DFT results

## indium zinc oxide (amorphous, 2 In per 1 Zn), O atom (bonded to 2 In and 2 Zn; 2.60 Å from the defect) at an O vacancy with one H 2.7 Å away (charge -1; as H on metal; the missing O was bonded to 3 In and 1 Zn; the metals nearest to the vacant site are In at 1.5 Å, In at 2.1 Å, Zn at 2.2 Å, In at 2.4 Å and In at 3.7 Å)
HSE06 on r²SCAN geometries results
remark: such values missed their lab check; a learned potential made the glass; it may ionize in a larger cell; metals trap two of the electrons, and in HSE06 such forms are almost never as stable as charge +1
quadrupole coupling C_Q of ¹⁷O: 1.89 MHz

## indium gallium oxide (amorphous, 2 In per 1 Ga), O atom (bonded to 3 In at 2.07 to 2.09 Å), pristine structure from quench run 6
r²SCAN results
remark: such values missed their lab check; a learned potential made the glass
quadrupole coupling C_Q of ¹⁷O: 4.46 MHz
field-gradient asymmetry η: 0.52

## indium gallium oxide (amorphous, 1 In per 5 Ga), O atom (bonded to 3 Ga at 1.85 to 1.98 Å), pristine structure from quench run 5
r²SCAN results
remark: such values missed their lab check; a learned potential made the glass
quadrupole coupling C_Q of ¹⁷O: 5.57 MHz
field-gradient asymmetry η: 0.13

## indium gallium oxide (amorphous, 3 In per 1 Ga), O atom (bonded to 2 In and 1 Ga; 2.67 Å from the defect) at an O vacancy with one H 3.6 Å away (charge -1; as H on metal; the missing O was bonded to 3 In and 1 Ga; the metals nearest to the vacant site are Ga at 1.3 Å, In at 1.7 Å, In at 2.6 Å, In at 2.6 Å and In at 3.7 Å)
HSE06 on r²SCAN geometries results
remark: such values missed their lab check; a learned potential made the glass; metals trap two of the electrons, and in HSE06 such forms are almost never as stable as charge +1
quadrupole coupling C_Q of ¹⁷O: 5.79 MHz

## amorphous In-Ga-Zn oxide (In:Ga:Zn = 3:1:1), O atom (bonded to 1 In, 1 Ga and 2 Zn; 3.67 Å from the defect) at an O vacancy with one H 4.0 Å away (charge -1; as H on metal; the missing O was bonded to 2 In and 2 Zn; the metals nearest to the vacant site are Ga at 1.6 Å, In at 1.6 Å, Zn at 2.1 Å, Ga at 3.2 Å and Zn at 3.4 Å)
HSE06 on r²SCAN geometries results
remark: such values missed their lab check; a learned potential made the glass; it may ionize in a larger cell; metals trap two of the electrons, and in HSE06 such forms are almost never as stable as charge +1
quadrupole coupling C_Q of ¹⁷O: -2.65 MHz

## amorphous mixed oxide of indium, gallium and zinc in the atomic proportions 1:4:1, O atom (bonded to 1 In and 2 Ga; 2.84 Å from the defect) at an O vacancy (charge +2; the missing O was bonded to 1 In and 2 Ga; nearest metals In at 1.8 Å, Ga at 2.2 Å, Ga at 2.5 Å, In at 3.2 Å and Ga at 3.5 Å)
LAK on r²SCAN geometries results
remark: such values missed their lab check; a learned potential made the glass; includes a lasting rearrangement of the glass
quadrupole coupling C_Q of ¹⁷O: 5.13 MHz

## gallium zinc oxide (amorphous, 1 Ga per 1 Zn), O atom (bonded to 1 Ga and 2 Zn; 1.64 Å from the defect) at interstitial H (charge -1; as a hydroxyl; nearest metals Zn at 2.3 Å, Zn at 2.5 Å, Zn at 2.6 Å, Zn at 2.6 Å and Ga at 2.8 Å)
r²SCAN results
remark: such values missed their lab check; a learned potential made the glass; metals trap two of the electrons
quadrupole coupling C_Q of ¹⁷O: 3.48 MHz
field-gradient asymmetry η: 0.28

## indium zinc oxide (amorphous, 5 In per 1 Zn), O atom (bonded to 4 In; 2.94 Å from the defect) at an O vacancy holding one H (charge +1; as H on metal; the missing O was bonded to 4 In; nearest metals In at 2.0 Å, In at 2.3 Å, In at 2.5 Å, In at 2.9 Å and Zn at 3.4 Å)
LAK on r²SCAN geometries results
remark: such values missed their lab check; a learned potential made the glass
quadrupole coupling C_Q of ¹⁷O: 2.17 MHz

## indium zinc oxide (amorphous, 1 In per 3 Zn), O atom (bonded to 4 Zn at 1.95 to 2.30 Å), pristine structure from quench run 6
r²SCAN results
remark: such values missed their lab check; a learned potential made the glass
quadrupole coupling C_Q of ¹⁷O: 2.08 MHz
field-gradient asymmetry η: 0.42

## indium zinc oxide (amorphous, 1 In per 5 Zn), O atom (bonded to 2 In and 2 Zn at 2.00 to 2.26 Å), pristine structure from quench run 4
HSE06 on r²SCAN geometries results
remark: such values missed their lab check; a learned potential made the glass
quadrupole coupling C_Q of ¹⁷O: -2.79 MHz

## gallium zinc oxide (amorphous, 2 Ga per 1 Zn), O atom (bonded to 2 Ga and 2 Zn at 1.81 to 2.31 Å), pristine structure from quench run 3
r²SCAN results
remark: such values missed their lab check; a learned potential made the glass
quadrupole coupling C_Q of ¹⁷O: 3.86 MHz
field-gradient asymmetry η: 0.50

## amorphous mixed oxide of indium, gallium and zinc in the atomic proportions 2:3:1, O atom (bonded to 1 In and 2 Ga at 1.83 to 2.11 Å), pristine structure from quench run 6
HSE06 on r²SCAN geometries results
remark: such values missed their lab check; a learned potential made the glass
quadrupole coupling C_Q of ¹⁷O: 5.11 MHz

## indium gallium oxide (amorphous, 1 In per 2 Ga), O atom (bonded to 3 Ga; 3.96 Å from the defect) at interstitial H (charge -1; as a hydroxyl; nearest metals Ga at 2.4 Å, Ga at 2.4 Å, Ga at 2.5 Å, Ga at 2.7 Å and In at 2.9 Å)
r²SCAN results
remark: such values missed their lab check; a learned potential made the glass; metals trap two of the electrons, and in HSE06 such forms are almost never as stable as charge +1; includes a lasting rearrangement of the glass
quadrupole coupling C_Q of ¹⁷O: 6.40 MHz
field-gradient asymmetry η: 0.16

## indium zinc oxide (amorphous, 1 In per 2 Zn), O atom (bonded to 1 In and 3 Zn; 4.00 Å from the defect) at an O vacancy with one H 4.2 Å away (charge -1; as H on metal; the missing O was bonded to 2 In and 2 Zn; the metals nearest to the vacant site are In at 1.6 Å, Zn at 2.0 Å, Zn at 2.5 Å, In at 3.1 Å and Zn at 3.3 Å)
LAK on r²SCAN geometries results
remark: such values missed their lab check; a learned potential made the glass; it may ionize in a larger cell; metals trap two of the electrons, and in HSE06 such forms are almost never as stable as charge +1
quadrupole coupling C_Q of ¹⁷O: -0.98 MHz

## indium gallium oxide (amorphous, 1 In per 1 Ga), O atom (bonded to 3 In; 3.00 Å from the defect) at an O vacancy holding one H (charge -1; as H on metal; the missing O was bonded to 2 In and 2 Ga; nearest metals Ga at 2.3 Å, In at 2.3 Å, Ga at 2.5 Å, In at 2.7 Å and Ga at 2.8 Å)
LAK on r²SCAN geometries results
remark: such values missed their lab check; a learned potential made the glass; it may ionize in a larger cell; metals trap two of the electrons, and in HSE06 such forms are almost never as stable as charge +1
quadrupole coupling C_Q of ¹⁷O: 3.81 MHz

## amorphous-phase Ga₂O₃, O atom (bonded to 3 Ga; 3.05 Å from the defect) at interstitial H (charge +1; as a hydroxyl; nearest metals Ga at 2.4 Å, Ga at 2.5 Å, Ga at 3.0 Å, Ga at 3.1 Å and Ga at 3.2 Å)
r²SCAN results
remark: such values missed their lab check; a learned potential made the glass
quadrupole coupling C_Q of ¹⁷O: 5.92 MHz
field-gradient asymmetry η: 0.42

## amorphous-phase In₂O₃, O atom (bonded to 3 In; 3.27 Å from the defect) (the lower in coupling of 2 such) at interstitial H (charge -1; as a hydroxyl; nearest metals In at 2.7 Å, In at 2.8 Å, In at 2.9 Å, In at 3.2 Å and In at 3.7 Å)
HSE06 on r²SCAN geometries results
remark: such values missed their lab check; a learned potential made the glass; metals trap two of the electrons, and in HSE06 such forms are almost never as stable as charge +1
quadrupole coupling C_Q of ¹⁷O: 6.53 MHz

## amorphous mixed oxide of indium, gallium and zinc in the atomic proportions 10:1:1, O atom (bonded to 4 In; 3.08 Å from the defect) at interstitial H (charge -1; as a hydroxyl; nearest metals In at 2.4 Å, In at 2.5 Å, In at 2.7 Å, In at 2.9 Å and Ga at 3.2 Å)
HSE06 on r²SCAN geometries results
remark: such values missed their lab check; a learned potential made the glass; it may ionize in a larger cell; metals trap two of the electrons, and in HSE06 such forms are almost never as stable as charge +1; includes a lasting rearrangement of the glass; the sign means little, as η is near 1
quadrupole coupling C_Q of ¹⁷O: -3.49 MHz

## amorphous mixed oxide of indium, gallium and zinc in the atomic proportions 1:3:6, O atom (of a hydroxyl; neighbours Zn at 1.94 Å (which has 4 O), Zn at 1.99 Å (5 O), Zn at 2.07 Å (5 O); H at 0.991 Å; 0.99 Å from the defect) at interstitial H (charge +1; as a hydroxyl; nearest metals Zn at 2.3 Å, Zn at 2.4 Å, Zn at 2.5 Å, Ga at 2.8 Å and Zn at 2.8 Å)
HSE06 on r²SCAN geometries results
remark: such values missed their lab check; a learned potential made the glass
quadrupole coupling C_Q of ¹⁷O: -4.67 MHz
field-gradient asymmetry η: 0.33

## amorphous Ga-Zn oxide (Ga:Zn = 1:5), O atom (bonded to 1 Ga and 3 Zn; 3.57 Å from the defect) at interstitial H (charge +1; as a hydroxyl; nearest metals Zn at 2.6 Å, Zn at 2.6 Å, Zn at 2.7 Å, Zn at 3.1 Å and Ga at 3.4 Å)
LAK on r²SCAN geometries results
remark: such values missed their lab check; a learned potential made the glass; includes a lasting rearrangement of the glass
quadrupole coupling C_Q of ¹⁷O: 2.22 MHz

## amorphous mixed oxide of indium, gallium and zinc in the atomic proportions 1:2:1, O atom (bonded to 1 In, 1 Ga and 1 Zn; 3.30 Å from the defect) at interstitial H (charge -1; as a hydroxyl; nearest metals Ga at 2.3 Å, Ga at 2.4 Å, In at 2.5 Å, Ga at 2.6 Å and In at 2.9 Å)
HSE06 on r²SCAN geometries results
remark: such values missed their lab check; a learned potential made the glass; metals trap two of the electrons, and in HSE06 such forms are almost never as stable as charge +1; includes a lasting rearrangement of the glass
quadrupole coupling C_Q of ¹⁷O: 5.95 MHz

## amorphous mixed oxide of indium, gallium and zinc in the atomic proportions 2:1:3, O atom (bonded to 1 In and 3 Zn at 1.93 to 2.19 Å), pristine structure from quench run 7
HSE06 on r²SCAN geometries results
remark: such values missed their lab check; a learned potential made the glass
quadrupole coupling C_Q of ¹⁷O: -1.99 MHz

## amorphous mixed oxide of indium, gallium and zinc in the atomic proportions 5:1:3, O atom (bonded to 2 In, 1 Ga and 1 Zn at 1.86 to 2.29 Å), pristine structure from quench run 6
r²SCAN results
remark: such values missed their lab check; a learned potential made the glass; the sign means little, as η is near 1
quadrupole coupling C_Q of ¹⁷O: -2.72 MHz
field-gradient asymmetry η: 0.92

## amorphous mixed oxide of indium, gallium and zinc in the atomic proportions 3:1:2, O atom (bonded to 3 In and 1 Zn; 2.82 Å from the defect) at an O vacancy holding one H (charge +1; as H on metal; the missing O was bonded to 3 In and 1 Ga; nearest metals Ga at 1.9 Å, In at 2.2 Å, In at 2.3 Å, In at 2.7 Å and Zn at 3.0 Å)
HSE06 on r²SCAN geometries results
remark: such values missed their lab check; a learned potential made the glass
quadrupole coupling C_Q of ¹⁷O: -2.44 MHz

## amorphous mixed oxide of indium, gallium and zinc in the atomic proportions 1:1:4, O atom (bonded to 1 Ga and 3 Zn; 3.06 Å from the defect) at interstitial H (charge -1; as H on metal; nearest metals Zn at 1.6 Å, Zn at 1.8 Å, Zn at 2.7 Å, Zn at 3.0 Å and Ga at 3.1 Å)
r²SCAN results
remark: such values missed their lab check; a learned potential made the glass; usually not the lowest form at this charge
quadrupole coupling C_Q of ¹⁷O: 3.21 MHz
field-gradient asymmetry η: 0.61

## amorphous mixed oxide of indium, gallium and zinc in the atomic proportions 1:1:2, O atom (bonded to 1 In, 1 Ga and 2 Zn; 3.86 Å from the defect) at interstitial H (charge -1; as a hydroxyl; nearest metals Ga at 2.3 Å, Ga at 2.4 Å, In at 2.8 Å, In at 2.8 Å and Zn at 2.9 Å)
LAK on r²SCAN geometries results
remark: such values missed their lab check; a learned potential made the glass; it may ionize in a larger cell; metals trap two of the electrons, and in HSE06 such forms are almost never as stable as charge +1; includes a lasting rearrangement of the glass
quadrupole coupling C_Q of ¹⁷O: 2.85 MHz

## amorphous mixed oxide of indium, gallium and zinc in the atomic proportions 1:3:2, O atom (bonded to 2 In and 2 Ga; 2.97 Å from the defect) (the higher in coupling of 2 such) at interstitial H (charge -1; as a hydroxyl; nearest metals Zn at 2.7 Å, Ga at 2.7 Å, Ga at 2.9 Å, In at 2.9 Å and Ga at 3.2 Å)
HSE06 on r²SCAN geometries results
remark: such values missed their lab check; a learned potential made the glass; metals trap two of the electrons, and in HSE06 such forms are almost never as stable as charge +1
quadrupole coupling C_Q of ¹⁷O: 1.37 MHz